Simulation summary

Within LAK on r²SCAN geometries, a Ga atom (with a share of the trapped electrons; neighbours O at 1.89, 1.95 and 1.97 Å; nearest metal Ga at 2.52 Å; 1.97 Å from the defect) at an O vacancy holding one H (charge -1; as H on metal; the missing O was bonded to 1 In and 2 Ga; nearest metals Ga at 1.3 Å, Ga at 2.0 Å, In at 2.2 Å, Ga at 3.5 Å and Ga at 3.6 Å) in amorphous indium-gallium oxide (1:5 In:Ga) (remark: such values missed their lab check; a learned potential made the glass; metals trap two of the electrons, and in HSE06 such forms are almost never as stable as charge +1; the sign means little, as η is near 1) is found to have a C_Q(⁷¹Ga) of -30.9 MHz and an electric field gradient asymmetry parameter of 0.89.

A Ga atom (with a share of the trapped electrons; neighbours O at 1.88, 1.89 and 1.90 Å; nearest metal Ga at 2.51 Å; 2.52 Å from the defect) at interstitial H (charge -1; as a hydroxyl; nearest metals Zn at 2.5 Å, Ga at 2.5 Å, Ga at 2.5 Å, Ga at 2.6 Å and Ga at 2.8 Å) in amorphous Ga-Zn oxide (Ga:Zn = 5:1) was studied in HSE06 on r²SCAN geometries (remark: such values missed their lab check; a learned potential made the glass; metals trap two of the electrons; includes a lasting rearrangement of the glass), where its C_Q(⁷¹Ga) equals -23.7 MHz and its electric field gradient asymmetry parameter equals 0.23.

A Ga atom (bonded to 4 O; 3.64 Å from the defect) at an O vacancy (charge 0; the missing O was bonded to 1 In, 1 Ga and 2 Zn; nearest metals Zn at 1.7 Å, In at 1.7 Å, Zn at 1.8 Å, Ga at 2.4 Å and Ga at 3.6 Å) in amorphous oxide with a metal composition of In:Ga:Zn = 1:4:1 was studied in HSE06 on r²SCAN geometries (remark: such values missed their lab check; a learned potential made the glass), where its C_Q(⁷¹Ga) equals 11.5 MHz.

A Ga atom (bonded to 5 O; 3.40 Å from the defect) at an O vacancy (charge 0; the missing O was bonded to 1 Ga and 2 Zn; nearest metals Ga at 1.5 Å, Zn at 1.8 Å, Zn at 2.1 Å, Ga at 2.8 Å and Ga at 3.3 Å) in amorphous Ga-Zn oxide (Ga:Zn = 1:1) was studied in HSE06 on r²SCAN geometries (remark: such values missed their lab check; a learned potential made the glass), where its C_Q(⁷¹Ga) equals -12.1 MHz.